LiYPtSi [No. 216] by DFT-PBEsol → lowest optical phonon frequency at Γ (imaginary shown as negative) 143.8 1/cm
SrPdCuGe2 [I-4m2] by revTPSS → density of states N(E) averaged over approximately E_F ± 0.2 eV 0.462 states/eV per atom
In2GeO [R-3m] by MACE-MPA-0 (machine-learned potential) → E_f -0.57 eV/atom
chalcopyrite ZnSiN2, -2% biaxial strain parallel to (110) by DFT (r2SCAN) → lattice strain Δd/d_0 of the (110) planes 1.319 %
Sr2GeI6 [R-3m] by rVV10 → volume 41.9 Å³ per atom
Rb2MgCdF6 [Fm-3m] by DFT-PBEsol (remark: doubtful) → reciprocal of the direction-averaged inverse hole effective mass 6.743 m_e
Zn3BeN2O [No. 123] by DFT (r2SCAN) → density of states N(E) averaged over approximately E_F ± 0.2 eV 0.042 states/eV per atom
Co4Ti3Al [No. 229], lattice parameters set to Co4Ti3Fe values by DFT-PBEsol (remark: without LO-TO splitting) → highest optical phonon frequency at Γ 357 1/cm
HfZr5Ga3N3 [Cm] by DFT-PBEsol → calculated bandgap energy 0.00 eV
Hf2CCd [No. 160] by DFT (LDA) → E_f -0.61 eV/atom
GaPbO3 [No. 162], lattice parameters set to AlPbO3 values by DFT (r2SCAN) → calculated bandgap energy 0.58 eV
Be5Pt [F-43m], -3.6% biaxial strain in the (001) plane, other dimensions held by MS2 (remark: doubtful: the gap is so narrow that the bands may be crossed or inverted) → calculated bandgap energy 0.02 eV